DFT results

| Compound | Symmetry | Case | Functional | Remark | IP [eV] |
|---|---|---|---|---|---|
| Ba₂AgSbO₆(100) slab | I4/m | 5.6 Å thick | vdW-DF-cx | - | 5.12 |
| Al2PAs | - | (110) film, about 8 Å thick | HSE06 | - | 6.06 |
| SnFBr | P2₁/m | two-dimensional crystal, 2-layer-thick film | rVV10 | doubtful: the cells may differ in a second way, such as a distortion that only some of them made, so their differences needn't come from the stated change | 5.64 |
| Cd₃Zn₃S₄Se₂(100) slab | C2 | 18.1 Å thick | PBEsol | - | 5.87 |
| SnGeS₂Se₂ | P2₁/m | two-dimensional crystal, 1-layer-thick film | HISS | doubtful | 7.03 |
| LaTlSeTe | R3m | (11-20) surface, 4.5 Å film | HSE12s+SOC | - | 5.30 |
| InSbTe2 | R3m | (11-20) surface, 8.6 Å film | sX-LDA | - | 4.73 |
| Bi5SbSe3Te6 | - | neutral Te vacancy (site 5 of 6) in a sheet, 30-atom cell | LDA | doubtful | 4.97 |